Formula; Symmetry; Case; Method; Remark; Result; lab value
orthorhombic Zn2NBr; Pnma; +2.4% (100) biaxial strain; DFT (PBE); -; mean electron mass 0.21 electron masses; -
sinoite (disilicon dinitride oxide); -; +3% (001) biaxial strain; HSE06@PBE; -; calculated band gap 6.07 eV; -
tetragonal NbTaSe5; I4mm; -; SevenNet-l3i5 (machine-learned potential); -; volume 42.2 Å³ per atom; -
CuBi2S4; -; sheet, on the lattice of MnBi2S4; DFT (PBEsol); -; density of states within about 0.2 eV of the Fermi level 0.543 states/eV per atom; -
KAgGeS3; P21; -; HSE06@PBE; -; calculated band gap 3.01 eV; -
orthorhombic CuBaF4; Cmc2_1; -1.5% (001) biaxial strain; DFT (PBE); -; "longest distance from Cu to its first shell of neighbours 2.122 Å; strain normal to the (001) plane 1.798 %"; -
tetragonal AuSrSi3; I4mm; +1.5% (001) biaxial strain; DFT (PBEsol); -; calculated band gap 0.00 eV; unstrained AuSrSi3 (BaNiSn3 type, I4mm): band gap = 0 eV (a metal, no gap)
tetragonal ordered Cd0.5Hg0.5Se; P-4m2; keeping the CdHgS2 lattice; PW91; without LO-TO splitting; top optical phonon 216 cm⁻¹; -